First-principles data

[DFT (r2SCAN)] TiAlLiSe4 (I-4): ΔE_f = -1.2 eV per atom